DFT results

* La3AgGa2 (space group P4/mmm): r2SCAN width of the hyperbolic region 0.00 eV, ⟨ε_2^inter⟩ (800–2500 nm) 38
* TaRuIrGa (space group I4̄m2): r2SCAN Ru quadrupolar coupling magnitude 44.8 MHz, highest pure quadrupole resonance frequency of ruthenium 13.4 MHz, main component V_zz of the EFG tensor at Ga 1.28 ×10²¹ V/m², Ga-site field-gradient asymmetry parameter 0.00, Ga quadrupolar coupling magnitude 5.31 MHz, highest pure quadrupole resonance frequency of gallium 2.66 MHz
* BaGaSb (space group P3m1): r2SCAN+rVV10 CBM effective mass 0.26 mₑ
* Sn₂(OH)₂Cl₆·5H₂O (space group C2/c): r2SCAN+rVV10 hull distance 6 meV per atom, cohesive energy E_c 3.52 eV atom⁻¹, mass per unit volume 2.61 g/cm³, formation energy with SOC -1.189 eV atom⁻¹